First-principles data

Q: What does r2SCAN meta-GGA give for C diffusion in bulk bcc Mo (remark: this method missed its lab check)?
A: The migration barrier of the interstitial C is 1.32 eV.

Q: What does DFT (PBEsol) give for diffusion of C along the Σ9 (221)[1-10] symmetric tilt grain boundary of fcc Rh (remark: the same calculation in r2SCAN missed its lab check)?
A: The C_i migration barrier, [1-10] direction is 0.44 eV and the C_i migration barrier, [11-4] direction is 2.06 eV.